Formula; System; Method; Remark; Reciprocal of the direction-averaged inverse hole effective mass [m₀]
matlockite-type BaFI; uniaxial strain ∥ [110]: -1.5%; r²SCAN; doubtful; 1.010